Crystal & Case & Method & Remark & Result \\
\hline
α-cristobalite SiO2(101) with 4.9 NH2 per nm² & band of the N-C stretch of CH2 bonded to C and N (mixed with the N-C stretch of CH3 bonded to N; skeletal bend at Hf bonded to five N; 2 modes per cell) at the reacting site after the step N-H* + Hf(NEtMe)4 → N-Hf(NEtMe)3* + HNEtMe, 1.6 nm² cell & r2SCAN+rVV10 & such values missed their lab check in r2SCAN+rVV10; one of several forms of this termination; the product may have lower forms & harmonic band position averaged over modes with intensities as weights 1173 cm-1 \\
hydrogen-terminated silicon (110) with one hydrogen atom on every surface atom & gain peak (mostly the antisymmetric C-H stretch of CH3 bonded to Si) in the infrared difference spectrum (after less before, reacting groups only, field normal to the surface, 20 cm-1 line width) of the step Si-H* + SiMe3(NMe2) → Si-SiMe3* + HNMe2, 1.3 nm² per periodic cell & r2SCAN+rVV10 & the product may have lower forms & ω$_{harm}$ 3094 cm-1 \\